First-principles data

| crystal | system | functional | remark | activation energy of non-dissociative desorption at 250 °C (Arrhenius) [eV] | log10 of the rate constant for non-dissociative desorption in s⁻¹ at 150 °C | log10 of the rate constant for non-dissociative desorption in s⁻¹ at 250 °C | log10 of the rate constant for non-dissociative desorption in s⁻¹ at 350 °C | log10 of the rate constant for non-dissociative desorption in s⁻¹ at 450 °C |
|---|---|---|---|---|---|---|---|---|
| clean TiN(100) surface | tris(acetylacetonato)iridium adsorbed, slab cell with a surface area of 1.78 nm² | transition-state theory on rev-vdW-DF2//r2SCAN+rVV10 | not checked against measurements; the adsorbed molecule has a nearly broken bond | 3.09 | -14.9 | -7.8 | -3.1 | 0.3 |
| a-SiO2 with a surface OH coverage of 4.1 per nm² | H2O adsorbed on a full inhibitor layer of butyltrihydroxysilane (bound by Si(nBu)(OH)3 + H* → SiC4H11O2* + H2O; 2.8 per nm²), slab cell with a surface area of 1.45 nm² | transition-state theory on HSE06-D3(BJ)//r2SCAN+rVV10 | r2SCAN+rVV10 missed its lab check on layers' densities and losses; one patch of a glass that a learned potential made; the slab has a lower form | 0.64 | 8.4 | 9.8 | 10.8 | 11.5 |